Calculated properties

| Crystal | Space group | System | Theory | Result |
|---|---|---|---|---|
| W$_2$Mo$_2$S$_7$Se | #8 | - | PBE+D3(BJ) | lattice constant a 25.01 Å; lattice constant b 3.167 Å; lattice constant c 5.484 Å |
| niobium carbide Nb$_2$C | - | (100) slab, roughly 11 angstroms thick | DFT (PBEsol) | lattice constant a 3.073 Å; lattice constant b 4.949 Å; mean distance to the nearest neighbour 2.135 Å; height between the outermost atoms 9.432 Å |
| Ge$_7$Si | #156 | antimony substitutional on germanium ($\mathrm{Sb_{Ge}}$) (site 2 of 7), 1/28 substitution | DFT (PBEsol) | lattice constant a 4.027 Å; lattice constant c 13.12 Å; mean distance from the doped site to its 4 nearest neighbours 2.630 Å; change in volume per atom 2.228 % |
| gallium aluminum nitride GaAlN$_2$ | #156 | - | DFT (PBEsol) | lattice constant a 3.146 Å; lattice constant c 5.096 Å; density 4.742 g/cm³; mean distance to the nearest neighbour 1.909 Å; shortest distance between two atoms 1.898 Å |